r2SCAN run on tetragonal BaCoSn3 in I4mm, #107 (remark: metallic, and in good metals electrons carry most of the heat) finished: bulk over shear modulus = 1.63, longitudinal sound speed = 3.74 km/s, transverse sound speed = 2.17 km/s, mean sound speed = 2.41 km/s, Debye temperature = 244 K, minimum lattice thermal conductivity = 0.52 W/(m K)
r2SCAN run on ullmannite-type IrSbSe finished: bulk over shear modulus = 1.58, longitudinal sound speed = 4.93 km/s, transverse sound speed = 2.89 km/s, mean sound speed = 3.20 km/s, Debye temperature = 351 K, minimum lattice thermal conductivity = 0.80 W/(m K)
r2SCAN run on SrMg2Ga2N4 in Cm finished: bulk over shear modulus = 1.74, longitudinal sound speed = 6.92 km/s, transverse sound speed = 3.95 km/s, mean sound speed = 4.39 km/s, Debye temperature = 558 K, minimum lattice thermal conductivity = 1.5 W/(m K)
r2SCAN+rVV10 run on orthorhombic CsLi2Br3 in Immm, #71 finished: bulk over shear modulus = 2.22, longitudinal sound speed = 3.00 km/s, transverse sound speed = 1.59 km/s, mean sound speed = 1.78 km/s, Debye temperature = 173 K, minimum lattice thermal conductivity = 0.37 W/(m K)
r2SCAN+rVV10 run on triclinic C15H7FO2 in P-1, #2 finished: bulk over shear modulus = 2.56, longitudinal sound speed = 3.60 km/s, transverse sound speed = 1.83 km/s, mean sound speed = 2.05 km/s, Debye temperature = 283 K, minimum lattice thermal conductivity = 0.87 W/(m K)
r2SCAN+rVV10 run on monoclinic Rb3BS3 in P21/c, #14 finished: bulk over shear modulus = 2.04, longitudinal sound speed = 3.14 km/s, transverse sound speed = 1.71 km/s, mean sound speed = 1.91 km/s, Debye temperature = 185 K, minimum lattice thermal conductivity = 0.39 W/(m K)
r2SCAN run on monoclinic Rb2KInF6 finished: bulk over shear modulus = 2.81, longitudinal sound speed = 3.77 km/s, transverse sound speed = 1.85 km/s, mean sound speed = 2.08 km/s, Debye temperature = 233 K, minimum lattice thermal conductivity = 0.59 W/(m K)
r2SCAN+rVV10 run on monoclinic La5YP6 in C2/m, #12 finished: bulk over shear modulus = 1.59, longitudinal sound speed = 5.41 km/s, transverse sound speed = 3.17 km/s, mean sound speed = 3.51 km/s, Debye temperature = 349 K, minimum lattice thermal conductivity = 0.73 W/(m K)